{"formula": "half-Heusler TiRhBi", "xc": "r2SCAN", "ΔE_hull [meV/atom]": 0.0, "cohesive energy (E_coh) [eV/atom]": 4.74, "ρ_calc [g/cm3]": 9.88, "energy of formation including the spin-orbit interaction [eV/atom]": -0.553}
{"formula": "triclinic MgNb4VO12", "sg": "P1", "xc": "HSE06", "computed bandgap energy [eV]": 1.62}
{"formula": "cubic MnFeCoSb", "sg": "F-43m", "xc": "r2SCAN", "volume per atom [A^3/atom]": 13.1}
{"formula": "tetragonal Sr2PdAl7", "sg": "P-4m2", "xc": "r2SCAN", "Im ε_inter at ħω = 3 eV": 15, "Im ε_inter at ħω = 5 eV": 4.8}
{"formula": "Na2MgPdH6", "sg": "P4/mmm", "xc": "r2SCAN", "absorption cross section per unit volume of a small sphere in water from 400 to 700 nm [μm²/μm³]": 46, "absorption cross section per unit volume of a small sphere in water from 700 to 1350 nm [μm²/μm³]": 4.7}
{"formula": "monoclinic Ac2Ta2O7Cl2", "sg": "C2/m", "xc": "r2SCAN", "volume per atom [A^3/atom]": 15.9}
{"formula": "orthorhombic Ti3TaNb4", "sg": "Immm", "xc": "r2SCAN", "reflectivity at 450 nm [%]": 50, "reflectivity at 550 nm [%]": 51, "reflectivity at 633 nm [%]": 56, "reflectivity at 650 nm [%]": 58}
{"formula": "KLiNpBr5", "sg": "C2/c", "xc": "r2SCAN+U", "on-site magnetic moment m_Np [μ_B]": 3.78}
{"formula": "hexagonal Zr3Co3Ge3H2", "sg": "P-62m", "xc": "r2SCAN", "density of states at the Fermi energy [per eV per atom]": 0.43}
{"formula": "tetragonal Tl2PtI4", "sg": "P4/mmm", "xc": "r2SCAN+rVV10 shifted to the HSE06 gap", "real part of the refractive index at 589 nm with the electric field perpendicular to c": 2.58, "index of refraction along c at a wavelength of 589 nm": 2.31}
{"formula": "monoclinic Sr2MnN2", "sg": "C2/m", "xc": "HSE06", "computed smallest direct band-gap energy E_g,dir [eV]": 1.01}
{"formula": "C8H16N2O2S2", "sg": "P21/c", "xc": "r2SCAN+rVV10", "modulus of the nitrogen nuclear quadrupole coupling e²Qq/h [MHz]": 2.56, "highest-frequency N NQR line [MHz]": 2.19, "V_zz at the S nucleus [×10²¹ V/m²]": -18.7, "EFG asymmetry parameter η at the S site": 0.90, "modulus of the sulfur nuclear quadrupole coupling e²Qq/h [MHz]": 31.4, "highest-frequency S NQR line [MHz]": 17.7}
{"formula": "orthorhombic PbInBr2Cl", "sg": "Cmcm", "xc": "r2SCAN shifted to the HSE06 gap + spin-orbit coupling", "computed optical absorption onset relative to E_g [eV]": 0.11, "threshold energy for direct absorption of 10 per micrometer [eV]": 3.00, "α at 589 nm (direct transitions only) [per μm]": 0.00, "theoretical maximum power conversion efficiency of a 0.5 μm thick solar cell from direct absorption [%]": 13.4}
{"formula": "trigonal AcCrTeO6", "sg": "P312", "xc": "r2SCAN+U", "DOS effective mass m_d* of the conduction band [m₀]": 0.63, "effective density of states for electrons at T = 300 K [cm^-3]": 1.3e+19, "energy difference from the first conduction band to the next with the same spin [eV]": 0.70, "hole eff. mass [m₀]": 16, "hole density-of-states effective mass [m₀]": 11, "hole effective density of states (Nv) at 300 K [cm^-3]": 9.3e+20}
{"formula": "triclinic TlH2I4", "sg": "P1", "xc": "r2SCAN+rVV10", "band center ε_5p − E_VBM of occupied I states [eV]": -1.56}
{"formula": "triclinic C6H12MnN8O4", "sg": "P-1", "xc": "r2SCAN+rVV10", "stiffness matrix element C45 [GPa]": -0.3, "stiffness matrix element C46 [GPa]": 2.1, "stiffness matrix element C56 [GPa]": -0.9}